{"formula": "Zn3Al3Sb2AsSe3", "sg": "Cm", "xc": "vdW-DF3-opt2", "energy relative to the composition-weighted average of ZnAlAsSe and ZnAlSbSe in their R3m forms [meV per atom]": 0.923}
{"formula": "Zn3Al3SbAs2Se3", "sg": "Cm", "xc": "vdW-DF3-opt2", "energy relative to the composition-weighted average of ZnAlAsSe and ZnAlSbSe in their R3m forms [meV per atom]": 1.231}